First-principles data

At the r²SCAN level, the Mo-H pair (Mo on Ru's site and interstitial H) in Ru (space group P63/mmc) (96-site supercell, 4.51 Å apart, sharing 1 host neighbour, H beside 6 Ru) (remark: not checked against measurements) shows a binding energy of the complex (positive if association is favoured) of 0.009 eV.

At the RPBE on rescaled r2SCAN geometries level, the Cl_Mo + N_i defect complex in Mo (space group No. 229) (108-atom host supercell) (remark: not checked against measurements; the interaction reaches far, so further shells and periodic images may matter) shows a maximum binding energy among the configurations examined (attraction positive) of 1.101 eV.